DFT results

Q: What does transition-state theory on ωB97M-V//r2SCAN+rVV10 give for H2 adsorbed on amorphous HfO2 at a coverage of 6.7 OH/nm² after conversion of one O-H* site to O-Mo(NMe₂)₃* by Mo(NMe₂)₄ with release of HNMe₂ (surface cell area 1.19 nm², p = 10 Pa) (remark: not checked against measurements; one patch of a glass that a learned potential made; the precursor's own reaction is doubtful)?
A: The log10 θ_mol,eq (fractional, non-reactive) at 250 °C is -7.9.